formula & space group & system & theory & theoretical energy gap [eV] \\
\hline
orthorhombic Ir2NiCu2Al5 & Amm2, no. 38 & (010)-oriented surface, t_film = 4.2 Å & HISS & 0.00 \\
rhombohedral SrBi2ZrO6 & R3, no. 146 & - & DFT-r2SCAN & 3.51 \\